{"formula": "orthorhombic Zr₃CN₂", "sg": "Immm", "case": "under uniaxial strain of +2% in the [001] direction", "xc": "PBE", "density of states within about 0.2 eV of the Fermi level [states/eV per atom]": 0.285, "energy relative to the unstrained cell [meV/atom]": 5.975, "uniaxial stress, positive in tension [GPa]": 7.322}
{"formula": "orthorhombic Sn₂NiPd", "sg": "Pmc2₁", "xc": "LDA", "density of states within about 0.2 eV of the Fermi level [states/eV per atom]": 0.304}